Calculated properties

orthorhombic AlCu2PdPt2Ti3 (Amm2) by PBEsol+DMFT -> largest long-lived d-shell local moment in the paramagnetic state 0.275 μB, highest instantaneous on-site magnetic moment of the d electrons 1.646 μB, quasiparticle mass enhancement factor m*/mb 1.211
monoclinic CoIr2V3 (C2/m) by MACE-MPA-0 (machine-learned potential) -> ΔEf -0.40 eV per atom
BaSiO3 (R-3m), +1.2% biaxial strain in the (11-20) plane by HSE06 -> computed Eg^dir 5.396 eV
orthorhombic CdFHO (Pnma) by HSE06 -> V/N 12.3 Å³/atom